DFT results

ZrPd3 (space group Pm-3m)
functional: DFT-PBEsol
bulk resistivity at room temperature: 13.8 μΩ-cm

LaRuBN (space group P4/nmm)
functional: DFT-PBEsol
remark: doubtful
bulk resistivity at room temperature: 27.4 μΩ-cm

IrNi (space group Pmmn)
functional: DFT-r2SCAN
bulk resistivity at room temperature: 11.6 μΩ-cm

La3AlO (space group Pm-3m), lattice parameters set to La3SnO values
functional: DFT-PBEsol
bulk resistivity at room temperature: 20.3 μΩ-cm

Ta2Ti4CN2 (space group C2)
functional: DFT-r2SCAN
bulk resistivity at room temperature: 91.4 μΩ-cm

AgNiZn2 (space group P4/mmm)
functional: DFT-r2SCAN
bulk resistivity at room temperature: 8.1 μΩ-cm

LuAgSn (space group P63mc)
functional: DFT-r2SCAN
bulk resistivity at room temperature: 25.9 μΩ-cm

CaAuCuSi2 (space group I-4m2), on the lattice of CaNiCuSi2
functional: DFT-r2SCAN
bulk resistivity at room temperature: 7.9 μΩ-cm

TaNbMoNi (space group F-43m)
functional: DFT-r2SCAN
bulk resistivity at room temperature: 37.6 μΩ-cm

VGe (space group P213)
functional: DFT-r2SCAN
bulk resistivity at room temperature: 31.2 μΩ-cm

Ti2GeSi (space group Pmma)
functional: DFT-PBEsol
bulk resistivity at room temperature: 30.8 μΩ-cm

ScNi2P2 (space group I4/mmm)
functional: DFT-PBEsol
bulk resistivity at room temperature: 16.2 μΩ-cm

TiTa2Sb (space group Ama2)
functional: DFT-r2SCAN
remark: doubtful
bulk resistivity at room temperature: 104.7 μΩ-cm

Nb2Zn (space group I4/mmm)
functional: DFT-PBEsol
bulk resistivity at room temperature: 42.2 μΩ-cm

TaW2MoCo2 (space group Fmm2), lattice parameters set to TaNb2MoCo2 values
functional: DFT-PBEsol
bulk resistivity at room temperature: 83.5 μΩ-cm

TaMo3N4 (space group P-3m1)
functional: DFT-PBEsol
bulk resistivity at room temperature: 15.7 μΩ-cm